We ran r2SCAN+rVV10 on a Cl atom (bonded to Mo; accepting an H bond from O; Cl-Mo 2.42 Å) of intact adsorbed MoO2Cl2 on amorphous Ta2O5 with 4.7 OH per nm² (coverage 0.79 per nm²) (remark: one small patch, and a learned potential made the glass; the surface is metastable, as it has a lower form) and found that its hydrogen-bond length from H to its acceptor (accepted from O) is 2.22 Å and its height above the adsorbate-free surface's top heavy atom is -0.4 Å.
When a Cl atom (in Cl3Ti; bonded to Ti; accepting an H bond from O; Cl-Ti 2.29 Å; one of 2 alike) of the adsorbed product of the step O-H* + TiCl4 → O-TiCl3* + HCl on MgO(111) (hydroxylated, bridging OH: 13.1 nm⁻²) (θ = 1.09 nm⁻²) is calculated with r2SCAN+rVV10 (remark: the product may have lower forms), the hydrogen-bond length from H to its acceptor (accepted from O) is 2.21 Å and the height above the adsorbate-free surface's top heavy atom is 2.7 Å.